## C-type yttrium(III) oxide, manganese incorporated on the yttrium sublattice, Y site type: 6 × O at mean 2.28 Å, spin polarization 4 μB at q = 0 and 5 μB at q = -1
DFT-r2SCAN results
remark: the host also self-traps holes; such energies were too low in their lab check
vertical emission energy for recombination of a valence band hole with the defect in charge state -1: 0.90 eV
vertical photoionisation energy for hole release from charge state 0: 3.97 eV

## ZnO (zinc monoxide), tellurium incorporated on the oxygen sublattice, total magnetic moment 1 μB for q = +1 and 0 μB for q = 0
DFT-HSE06 results
remark: such energies were too low in their lab check
Eem for electron capture at q = +1 (vertical, if radiative): 1.04 eV
E_opt (vertical), electron photoionization to the conduction band from charge 0: 2.26 eV
vertical emission energy for recombination of a valence band hole with the defect in charge state 0: 0.29 eV
vertical photoionisation energy for hole release from charge state +1: 1.51 eV

## Ge (germanium), substitutional boron paired with substitutional nitrogen, total magnetic moment 0 μB for q = 0 and 1 μB for q = -1
HISS results
remark: the pair isn't bound at some charges; such values missed their lab check
Eem for electron capture at q = 0 (vertical, if radiative): 0.20 eV
E_opt (vertical), electron photoionization to the conduction band from charge -1: 0.39 eV
vertical emission energy for recombination of a valence band hole with the defect in charge state -1: 0.67 eV
vertical photoionisation energy for hole release from charge state 0: 0.86 eV

## zinc-blende InP (F-43m), As on In's site, net spin 0 μB at charge +2 and 1 μB at charge +1
DFT-r2SCAN results
remark: such energies were too low in their lab check
Eem for electron capture at q = +2 (vertical, if radiative): 0.46 eV
E_opt (vertical), electron photoionization to the conduction band from charge +1: 0.94 eV
vertical emission energy for recombination of a valence band hole with the defect in charge state +1: 0.09 eV
vertical photoionisation energy for hole release from charge state +2: 0.57 eV

## GaN (gallium mononitride), germanium incorporated on the gallium sublattice paired with a vacant nitrogen site, total magnetic moment 1 μB for q = +1 and 0 μB for q = 0
DFT-HSE06 results
remark: such energies were too low in their lab check
Eem for electron capture at q = +1 (vertical, if radiative): 0.15 eV
E_opt (vertical), electron photoionization to the conduction band from charge 0: 1.33 eV
vertical emission energy for recombination of a valence band hole with the defect in charge state 0: 1.88 eV
vertical photoionisation energy for hole release from charge state +1: 3.07 eV

## α-aluminium oxide (R-3c, rhombohedral), carbon incorporated on the oxygen sublattice paired with a vacant oxygen site, M_tot = 1 μ_B at q = +1, M_tot = 0 μ_B at q = 0, metastable state at q = +1
DD-r2SCAN results
remark: such values missed their lab check
Eem for electron capture at q = +1 (vertical, if radiative): 3.63 eV
E_opt (vertical), electron photoionization to the conduction band from charge 0: 6.29 eV
vertical emission energy for recombination of a valence band hole with the defect in charge state 0: 3.86 eV
vertical photoionisation energy for hole release from charge state +1: 6.52 eV

## C (Fd-3m), N on C's site next to a vacancy of C, net spin 2 μB at charge -1 and 1 μB at charge -2
HISS results
remark: such values missed their lab check
Eem for electron capture at q = -1 (vertical, if radiative): 0.49 eV
E_opt (vertical), electron photoionization to the conduction band from charge -2: 0.72 eV
vertical emission energy for recombination of a valence band hole with the defect in charge state -2: 5.30 eV
vertical photoionisation energy for hole release from charge state -1: 5.53 eV

## baddeleyite-type hafnium dioxide, yttrium incorporated on the hafnium sublattice paired with interstitial hydrogen, M_tot = 1 μ_B at q = -1, M_tot = 0 μ_B at q = -2, metastable state at q = -1
DFT-r2SCAN results
remark: one charge is never the lowest (negative U); the pair isn't bound at some charges; such energies were too low in their lab check
Eem for electron capture at q = -1 (vertical, if radiative): 0.52 eV
E_opt (vertical), electron photoionization to the conduction band from charge -2: 3.97 eV

## GaP (gallium monophosphide), molybdenum incorporated on the gallium sublattice, total magnetic moment 1 μB for q = 0 and 0 μB for q = -1
DFT-HSE06 results
remark: such energies were too low in their lab check
Eem for electron capture at q = 0 (vertical, if radiative): 0.72 eV
E_opt (vertical), electron photoionization to the conduction band from charge -1: 0.89 eV
vertical emission energy for recombination of a valence band hole with the defect in charge state -1: 1.37 eV
vertical photoionisation energy for hole release from charge state 0: 1.54 eV

## c-boron nitride, vacant boron site, total magnetic moment 1 μB for q = -2 and 0 μB for q = -3
DFT-HSE06 results
remark: such energies were too low in their lab check
Eem for electron capture at q = -2 (vertical, if radiative): 1.71 eV
E_opt (vertical), electron photoionization to the conduction band from charge -3: 2.77 eV
vertical emission energy for recombination of a valence band hole with the defect in charge state -3: 3.01 eV
vertical photoionisation energy for hole release from charge state -2: 4.08 eV

## monoclinic zirconium oxide (P21/c, monoclinic), palladium incorporated on the zirconium sublattice, M_tot = 1 μ_B at q = -1, M_tot = 0 μ_B at q = -2, metastable state at q = -1
DFT-r2SCAN results
remark: the host also self-traps holes; such energies were too low in their lab check
vertical emission energy for recombination of a valence band hole with the defect in charge state -2: 0.53 eV
vertical photoionisation energy for hole release from charge state -1: 2.82 eV

## MgO (magnesium monoxide), titanium incorporated on the magnesium sublattice, total magnetic moment 0 μB for q = +2 and 1 μB for q = +1
DD-r2SCAN results
remark: such values missed their lab check
Eem for electron capture at q = +2 (vertical, if radiative): 3.40 eV
E_opt (vertical), electron photoionization to the conduction band from charge +1: 6.19 eV
vertical emission energy for recombination of a valence band hole with the defect in charge state +1: 2.43 eV
vertical photoionisation energy for hole release from charge state +2: 5.23 eV